Crystal & Space group & System & Functional & Remark & Result & measured \\
\hline
InSb$_3$SeTe$_5$ & Pm, no. 6 & - & PBE+D3(BJ) & - & cell volume per atom 30.0 Å³ per atom & - \\
Zn$_5$HgS$_4$Se$_2$ & Cm, no. 8 & - & r²SCAN & - & cell volume per atom 21.5 Å³ per atom & - \\
Hf2SnSiO8 & P-1 & -1% biaxial strain in the (010) plane & HSE06@PBE & - & theoretical bandgap 4.94 eV & - \\
ScIn$_5$N$_6$ & Cm, no. 8 & - & PET-OMAD-S (machine-learned potential) & - & cell volume per atom 15.3 Å³ per atom & - \\
MoP & P$\bar{6}$m2, no. 187 & - & PBEsol & - & electronic density of states near the Fermi level (within about 0.2 eV) 0.406 states/eV per atom; mean Fermi velocity ⟨v$_F$⟩ 6.020 10⁵ m/s & - \\
Ni$_2$La$_2$I & P$\bar{6}$m2, no. 187 & biaxially strained by -1.5% in the (11$\bar{2}$0) plane & PBEsol+SOC & - & theoretical bandgap 0.00 eV & - \\
Al$_2$GaP$_3$ & P3m1, no. 156 & biaxially strained by -0.8% in the (0001) plane & LDA & - & theoretical minimum direct energy gap 2.139 eV & - \\
Al$_2$Ga & I4/mmm, no. 139 & - & PBEsol & doubtful: the k-mesh, or the interpolation on it, may be too coarse & cell length a 2.925 Å; c 11.66 Å; D$_{calc}$ 4.119 g cm⁻³; ⟨d$_{NN}$⟩ 2.830 Å; distance from gallium to the closest atom in its first coordination shell 2.846 Å; d$_{max}$ from Ga to its first coordination shell 2.925 Å & - \\
Ir$_2$Mn$_3$Cr$_3$ & P$\bar{6}$m2, no. 187 & - & PBEsol & doubtful: it includes the strain energy of another functional's geometry & ΔH$_f$ -0.08 eV/atom & - \\
TaScO$_4$ & Cmmm, no. 65 & - & PBEsol & - & directionally averaged hole effective mass (harmonic mean) 2.154 m0 & - \\
SiO2 & P6422 & -1.2% biaxial strain in the (11-20) plane & PBE & - & effective mass of electrons 0.78 m0 & SiO2 (amorphous): electron mass 0.5 m_e (film, tunnelling effective mass, thermally grown thin oxide, Fowler-Nordheim tunnelling) \\
hcp Ag & P63/mmc & - & EAM (force field) & - & K$_0$ 103 GPa & Ag (phase not stated): bulk modulus 103.6 GPa (293 K, cubic, from single-crystal elastic constants) \\
Mo$_3$WS$_7$Se & P3m1, no. 156 & biaxially strained by -1% in the (0001) plane & PBE+D3(BJ) & - & cell volume per atom 17.3 Å³ per atom & - \\
ReMo$_3$S$_4$Se$_4$ & P3m1, no. 156 & biaxially strained by -0.75% in the (0001) plane & PBE+D3(BJ) & - & electronic density of states near the Fermi level (within about 0.4 eV) 0.244 states/eV per atom; spin polarization near the Fermi level 16.55 %; maximum atom-resolved spin moment 0.344 μB; strain energy 1.552 meV/atom; mean in-plane stress σ$_∥$ (positive = tensile) -1.509 GPa & - \\
cotunnite (PbCl2) & Pnma & +0.8% uniaxial strain along [100] & PBEsol & without LO-TO splitting & maximum zone-center phonon frequency (no LO-TO splitting) 220 cm⁻¹ & - \\
NiCo$_3$Si$_8$ & Cmmm, no. 65 & biaxially strained by -1.5% in the (001) plane & MACE-MPA-0 (machine-learned potential) & - & strain energy 6.562 meV/atom; mean in-plane stress σ$_∥$ (positive = tensile) -5.510 GPa & - \\